KO3Pd2 in R-3m, no. 166, neutral O monovacancy, 24-atom simulation cell, with respect to the elemental phases by DFT-LDA (remark: doubtful: it includes the strain energy of another functional's geometry) → defect formation energy 2.8 eV